Compound	Space group	Functional	Relative coherence contribution to the lattice thermal conductivity at 300 K (BTE, r2SCAN) [%]	κL anisotropy (max/min) at 300 K from the r²SCAN phonon BTE	Smallest eigenvalue of the κL tensor at 300 K (r2SCAN-BTE) [W m-1 K-1]	Mode-averaged phonon linewidth normalized by frequency at 300 K with the r2SCAN meta-GGA [%]	Average κL at 300 K (BTE, r2SCAN) [W m-1 K-1]
BaSiN2	Cmce	Boltzmann equation in r2SCAN	3.01	2.59	3.85	1.3	7.64